r²SCAN predicts that the Cd<sub>2</sub>HgO<sub>3</sub>(010) surface (Imm2) (16.2 Å film) has an electron affinity of 5.60 eV.

HISS predicts that the Ti<sub>5</sub>In<sub>2</sub>Bi(100) surface (I4/mmm) (10.4 Å film) has a calculated band gap of 0.00 eV.

r2SCAN+SOC gives BaCa<sub>2</sub>Zn<sub>2</sub>Ga<sub>2</sub> (R-3m) (remark: doubtful: it includes the strain energy of another functional's geometry) a formation energy of -0.41 eV per atom.

AM05 predicts that Nb<sub>In</sub> in L12 Pt<sub>3</sub>In (Pm-3m) (1 in 8) (remark: doubtful: it includes the strain energy of another functional's geometry) has a substitution energy of -1.93 eV.

r²SCAN predicts that the Mn<sub>2</sub>Fe<sub>4</sub>Co(11-20) surface (R3m) (4.9 Å film) has a work function of 3.98 eV.

GGA-PBEsol gives Mo substituting for Ti in TiNbSi2As2 (P4mm) (1 in 4) a substitution energy of 0.83 eV.

GGA-PBEsol gives the Ti<sub>2</sub>RhNiSb<sub>2</sub>(11-20) surface (R3m) (6.3 Å film) a surface energy of 1.50 J/m².

HSE06 predicts that Ta<sub>Zr</sub> (16-fold site) in ZrCuAl<sub>2</sub> (C2/m) (1 in 9) has a density of states within about 0.4 eV of the Fermi level of 0.219 states/eV per atom.